WMo2S6 [Cm], -0.75% uniaxial strain along [010] by optB88-vdW → V/N 18.4 Å³/atom
MnFe2Co [Immm] by MEAM (force field) (remark: without LO-TO splitting) → highest Γ-point phonon frequency 309 cm⁻¹